compound, symmetry, case, functional, remark, largest atomic spin magnetic moment [μB]
monoclinic Al2In3P4Sb, Cm, "neutral missing indium atom (site 3 of 3), 30-atom cell", optB86b-vdW, -, 0.266
Ba2FeNbO6, Fm-3m, -, MGGAC, not the ground state, 4.199
cubic strontium iron nickel oxide (Sr2FeNiO6), Fm-3m, "neutral nickel-on-iron antisite defect, 40-atom cell", hybrid DFT (HSE06), -, 3.324
cesium vanadium molybdenum oxide (CsVMo2O8), -, "film, in (10-10) orientation,, about 15 Å thick, with Cr for the outermost Mo", HISS, -, 1.581
hexagonal cesium vanadium iodide (CsVI3), P6_3/mmc, "(10-10) facet, 6.9 Å film", HSE12, not the ground state, 2.821
orthorhombic barium strontium rhodium oxide (BaSr2RhO5), Immm, -, HISS, -, 0.594
fergusonite lutetium tantalate, C2/c, "substitutional rhenium impurity at the lutetium site, 25% Re", hybrid DFT (HSE06), doubtful: the result may have an error that comes from the set-up or the analysis, 1.222
rhombohedral lithium calcium silver chloride (LiCa2AgCl6), R3, "neutral silver self-interstitial, 30-atom cell", TASK, -, 0.201